Formula & Space group & Method & Remark & Mixing energy relative to LiGaSSe and NaGaSSe in the P3m1 structure [meV per atom] \\
\hline
Ga₃Li₂NaS₃Se₃ & P31m & PBE0 & doubtful: it includes the strain energy of another functional's geometry & 12.99 \\